DFT results

## the aqueous cleavage of the Si-N bond of SiF3-N(CH3)2 (a cluster model of SiCN) by water, 3 further explicit waters, in pure water, associative path
r2SCAN-D4/SMD//B3LYP-D4 results
remark: this method missed its lab check
Gibbs energy of the reactant complex relative to the separated reactants (25 °C): 18.2 kJ/mol
Gibbs energy of the first transition state relative to the separated reactants (Si-O forms, 25 °C): 37.8 kJ/mol
Gibbs energy of the first intermediate relative to the separated reactants (adduct, 25 °C): 15.8 kJ/mol
Gibbs energy of the second intermediate relative to the separated reactants (adduct, 25 °C): 17.5 kJ/mol
Gibbs energy of the third intermediate relative to the separated reactants (adduct, 25 °C): -62.3 kJ/mol
Gibbs energy of the fourth transition state relative to the separated reactants (Si-N breaks and 2 H transfers, 25 °C): -22.7 kJ/mol

## Ga–N bond scission in GaCl$_2$(H$_2$O)-NH$_2$, a molecular model of GaN, via acidic hydrolysis with H$_3$O⁺ in water, reactants plus 3 explicit H2O, etchant conc. 1 M, hydrolysis route
LC-ωPBE-D3(BJ)/SMD//B3LYP-D4 results
remark: this method missed its lab check; includes the metal's uptake of water; the metal may hold too few waters
Gibbs energy of the reactant complex relative to the separated reactants (25 °C): 22.7 kJ/mol

## In silicate In-O scission by HF with H$_3$O⁺ (aqueous, cluster model In(OH)$_2$(H$_2$O)-OSi(OH)$_3$), pathway with the new ligand coordinating to the metal first, 3 additional explicit waters, preformed etchant complex at 1 mol/L
ωB97M-V/C-PCM//B3LYP-D4 results
remark: this method missed its lab check; includes the metal's uptake of water; the metal may hold too few waters; forms with a further bridge, which can be much lower, were left out
Gibbs energy of the reactant complex relative to the separated reactants (25 °C): -103.1 kJ/mol
Gibbs energy of the first transition state relative to the separated reactants (In-F forms, 25 °C): -89.8 kJ/mol
Gibbs energy of the first intermediate relative to the separated reactants (with the bond whole and a new group other than water on the metal, 25 °C): -124.4 kJ/mol
Gibbs energy of the second transition state relative to the separated reactants (2 H transfers, 25 °C): -94.4 kJ/mol
Gibbs energy of the second intermediate relative to the separated reactants (with the bond whole and a new group other than water on the metal, 25 °C): -101.9 kJ/mol
Gibbs energy of the third transition state relative to the separated reactants (In-O breaks, 25 °C): -88.5 kJ/mol

## oxidation of the Si–H bond in the SiGe cluster model Si(GeH$_3$)$_3$–H by ClO⁻ in water, 3 extra explicit H2O, [etchant] = 1 M, multistep oxidation pathway
r2SCAN-D4/SMD//B3LYP-D4 results
remark: this method missed its lab check
Gibbs energy of the reactant complex relative to the separated reactants (25 °C): 30.3 kJ/mol
Gibbs energy of the first transition state relative to the separated reactants (Si-O forms, 25 °C): 45.9 kJ/mol
Gibbs energy of the intermediate relative to the separated reactants (adduct, 25 °C): 38.9 kJ/mol
Gibbs energy of the second transition state relative to the separated reactants (H-O forms, Si-H breaks and O-Cl breaks, 25 °C): 50.8 kJ/mol
Gibbs energy of the product complex relative to the separated reactants (25 °C): -358.8 kJ/mol

## Si(CH$_3$)F$_2$–OSiH$_3$ + HF$_2$⁻(aq) (Si–O cleavage, low-k SiCOH cluster model), microsolvated by 3 extra waters, 1 mol/L etchant, associative route
PBE0-D3(BJ)/SMD//B3LYP-D4 results
remark: this method missed its lab check
Gibbs energy of the reactant complex relative to the separated reactants (25 °C): 32.7 kJ/mol
Gibbs energy of the first transition state relative to the separated reactants (Si-F forms, 25 °C): 48.1 kJ/mol
Gibbs energy of the first intermediate relative to the separated reactants (adduct, 25 °C): 29.5 kJ/mol
Gibbs energy of the second intermediate relative to the separated reactants (adduct, 25 °C): 42.0 kJ/mol
Gibbs energy of the product complex relative to the separated reactants (25 °C): 16.7 kJ/mol

## reaction of HCl with In(OH)$_2$(H$_2$O)–AsH$_2$ (model compound for InAs) that cleaves the In–As linkage in aqueous solution, pathway with the new ligand coordinating to the metal first, 3 additional explicit waters, preformed etchant complex at 1 mol/L
ωB97M-V/C-PCM//B3LYP-D4 results
remark: this method missed its lab check; includes the metal's uptake of water; the metal may hold too few waters
Gibbs energy of the reactant complex relative to the separated reactants (25 °C): -68.2 kJ/mol
Gibbs energy of the first transition state relative to the separated reactants (In-Cl forms and In-O breaks, 25 °C): -67.3 kJ/mol
Gibbs energy of the second intermediate relative to the separated reactants (with the bond whole and a new group other than water on the metal, 25 °C): -38.2 kJ/mol
Gibbs energy of the product complex relative to the separated reactants (25 °C): -41.4 kJ/mol

## Al-As bond breaking by OH⁻(aq) in AlAs modeled as an Al(OH)$_2$(H$_2$O)-AsH$_2$ cluster, reactants plus 3 explicit H2O, etchant conc. 1 M, hydrolysis route
r2SCAN-D4/SMD//B3LYP-D4 results
remark: this method missed its lab check; includes the metal's uptake of water; the metal may hold too few waters
Gibbs energy of the reactant complex relative to the separated reactants (25 °C): -67.5 kJ/mol
Gibbs energy of the first transition state relative to the separated reactants (Al-As breaks, 25 °C): -47.0 kJ/mol
Gibbs energy of the intermediate relative to the separated reactants (with the bond broken and no new group other than water on the metal, 25 °C): -66.9 kJ/mol
Gibbs energy of the product complex relative to the separated reactants (25 °C): -131.6 kJ/mol

## Ge-O bond breaking by HF$_2$⁻(aq) in GeO$_2$ modeled as a Ge(OH)$_3$-OGe(OH)$_3$ cluster, microsolvated by 4 extra waters, 1 mol/L etchant, associative route
r2SCAN-D4/SMD//B3LYP-D4 results
remark: this method missed its lab check
Gibbs energy of the reactant complex relative to the separated reactants (25 °C): -11.4 kJ/mol
Gibbs energy of the first transition state relative to the separated reactants (Ge-F forms, 25 °C): 7.0 kJ/mol
Gibbs energy of the first intermediate relative to the separated reactants (adduct, 25 °C): -13.2 kJ/mol
Gibbs energy of the second intermediate relative to the separated reactants (adduct, 25 °C): -8.1 kJ/mol
Gibbs energy of the third transition state relative to the separated reactants (Ge-O breaks, 25 °C): 6.5 kJ/mol
Gibbs energy of the product complex relative to the separated reactants (25 °C): -34.3 kJ/mol

## reaction of HF with Ga(NH$_2$)$_2$(NH$_3$)–NHGa(NH$_2$)$_2$(NH$_3$) (model compound for GaN) that cleaves the Ga–N linkage in aqueous solution, 3 additional explicit water molecules, 1 M etchant, pathway in which the metal first binds the incoming group
ωB97M-V/SMD//B3LYP-D4 results
remark: this method missed its lab check; includes the metal's uptake of water; the metal may hold too few waters; forms with a further bridge, which can be much lower, were left out
Gibbs energy of the reactant complex relative to the separated reactants (25 °C): -172.1 kJ/mol
Gibbs energy of the first transition state relative to the separated reactants (Ga-F forms, 25 °C): -129.1 kJ/mol
Gibbs energy of the intermediate relative to the separated reactants (with the bond whole and a new group other than water on the metal, 25 °C): -150.4 kJ/mol
Gibbs energy of the second transition state relative to the separated reactants (Ga-N breaks, 25 °C): -113.0 kJ/mol
Gibbs energy of the product complex relative to the separated reactants (25 °C): -162.1 kJ/mol

## cleavage of the gallium-nitrogen (Ga-N) bond of the GaN model cluster Ga(OH)$_2$(H$_2$O)-NHGa(OH)$_2$(H$_2$O) by H$_2$O$_2$ in water, the O-O bond of H$_2$O$_2$ remaining whole, 3 additional explicit water molecules, 1 M etchant, pathway in which the metal first binds the incoming group
ωB97M-V/SMD//B3LYP-D4 results
remark: this method missed its lab check; includes the metal's uptake of water; the metal may hold too few waters; forms with a further bridge, which can be much lower, were left out
Gibbs energy of the reactant complex relative to the separated reactants (25 °C): -11.7 kJ/mol
Gibbs energy of the intermediate relative to the separated reactants (with the bond whole and a new group other than water on the metal, 25 °C): -6.9 kJ/mol
Gibbs energy of the product complex relative to the separated reactants (25 °C): -15.3 kJ/mol

## the aqueous cleavage of the Ga-N bond of Ga(OH)2(H2O)-NHGa(OH)2(H2O) (a cluster model of GaN) by HBr, 3 further explicit waters, etchant at 1 mol/L, its parts already together, a path on which the metal first binds the new group
ωB97M-V/C-PCM//B3LYP-D4 results
remark: this method missed its lab check; includes the metal's uptake of water; the metal may hold too few waters; forms with a further bridge, which can be much lower, were left out
Gibbs energy of the reactant complex relative to the separated reactants (25 °C): -44.9 kJ/mol
Gibbs energy of the first transition state relative to the separated reactants (Ga-Br forms, 25 °C): -37.8 kJ/mol

## aqueous Sc-N scission with the HF/H$_3$O⁺ pair as the etchant (ScCl$_2$(H$_2$O)-NHSc(OH)$_2$(H$_2$O) cluster for ScN), pathway with the new ligand coordinating to the metal first, 3 additional explicit waters, preformed etchant complex at 1 mol/L
r2SCAN-D4/SMD//B3LYP-D4 results
remark: this method missed its lab check; includes the metal's uptake of water; the metal may hold too few waters; forms with a further bridge, which can be much lower, were left out
Gibbs energy of the reactant complex relative to the separated reactants (25 °C): -154.3 kJ/mol
Gibbs energy of the first transition state relative to the separated reactants (Sc-F forms, 25 °C): -123.4 kJ/mol
Gibbs energy of the intermediate relative to the separated reactants (with the bond whole and a new group other than water on the metal, 25 °C): -182.9 kJ/mol
Gibbs energy of the product complex relative to the separated reactants (25 °C): -257.2 kJ/mol

## the aqueous cleavage of the Zr-O bond of Zr(OH)F2-OZr(OH)3 (a cluster model of ZrO2) by OH⁻, 3 further explicit waters, etchant at 1 mol/L, hydrolysis
ωB97M-V/C-PCM//B3LYP-D4 results
remark: this method missed its lab check; includes the metal's uptake of water; the metal may hold too few waters; forms with a further bridge, which can be much lower, were left out
Gibbs energy of the reactant complex relative to the separated reactants (25 °C): -221.0 kJ/mol
Gibbs energy of the transition state relative to the separated reactants (Zr-O breaks, 25 °C): -148.3 kJ/mol
Gibbs energy of the product complex relative to the separated reactants (25 °C): -170.3 kJ/mol

## In-O bond breaking by HF$_2$⁻(aq) in In$_2$O$_3$ modeled as an InF$_2$(H$_2$O)-OIn(OH)$_2$(H$_2$O) cluster, 3 additional explicit water molecules, 1 M etchant, pathway in which the metal first binds the incoming group
ωB97M-V/SMD//B3LYP-D4 results
remark: this method missed its lab check; includes the metal's uptake of water; the metal may hold too few waters; forms with a further bridge, which can be much lower, were left out
Gibbs energy of the reactant complex relative to the separated reactants (25 °C): -82.5 kJ/mol
Gibbs energy of the first transition state relative to the separated reactants (In-F forms, 25 °C): -51.6 kJ/mol
Gibbs energy of the second transition state relative to the separated reactants (In-F forms, 25 °C): -63.7 kJ/mol
Gibbs energy of the third intermediate relative to the separated reactants (with the bond whole and a new group other than water on the metal, 25 °C): -60.6 kJ/mol

## breaking of the silicon-oxygen (Si-O) bond of Si(CH$_2$OH)(OH)$_2$-OSiH$_3$, a cluster model of a low-k film or a silane monolayer, by H$_3$PO$_4$ in water, microsolvated by 3 extra waters, 1 mol/L etchant, associative route
ωB97M-V/SMD//B3LYP-D4 results
remark: this method missed its lab check
Gibbs energy of the reactant complex relative to the separated reactants (25 °C): 10.9 kJ/mol
Gibbs energy of the first intermediate relative to the separated reactants (adduct, 25 °C): 51.3 kJ/mol
Gibbs energy of the second transition state relative to the separated reactants (H transfer, 25 °C): 64.2 kJ/mol
Gibbs energy of the second intermediate relative to the separated reactants (adduct, 25 °C): 58.3 kJ/mol
Gibbs energy of the third transition state relative to the separated reactants (Si-O breaks, 25 °C): 60.6 kJ/mol
Gibbs energy of the product complex relative to the separated reactants (25 °C): 29.8 kJ/mol

## aqueous Si(OH)$_3$-OSi(NH$_2$)$_3$ + H$_3$PO$_4$ reaction (Si–O cleavage, silicon oxynitride cluster model), microsolvated by 3 extra waters, 1 mol/L etchant, associative route
PBE0-D3(BJ)/SMD//B3LYP-D4 results
remark: this method missed its lab check
Gibbs energy of the reactant complex relative to the separated reactants (25 °C): -32.6 kJ/mol
Gibbs energy of the first transition state relative to the separated reactants (Si-O forms, 25 °C): 20.7 kJ/mol
Gibbs energy of the intermediate relative to the separated reactants (adduct, 25 °C): 8.6 kJ/mol
Gibbs energy of the second transition state relative to the separated reactants (Si-O breaks and 2 H transfers, 25 °C): 37.6 kJ/mol
Gibbs energy of the product complex relative to the separated reactants (25 °C): -22.7 kJ/mol